Simulation summary

initially bare cubic TaN(100), after replacing 10.4 N per nm² by O, 0.77 nm² cell by r2SCAN+rVV10 (remark: a rebuilt layer, which a real surface needn't reach; from a provisional projection; the starting surface has a lower form) => initial mean ICOHP of intact Ta–N backbonds, surface Ta later bonded to 2 added O -3.92 eV, avg. ICOHP (Ta–N back bonds, intact), after modification, surface Ta bound to 2 added O -4.35 eV
AlN(10-10), with one F on each top Al and one H on each top N, after adsorbing 8.6 HF per nm², 0.93 nm² cell by r2SCAN+rVV10 (remark: a rebuilt layer, which a real surface needn't reach; from a provisional projection) => initial mean ICOHP of intact Al–N backbonds, surface Al later bonded to 1 added F -5.53 eV, avg. ICOHP (Al–N back bonds, intact), after modification, surface Al bound to 1 added F -5.45 eV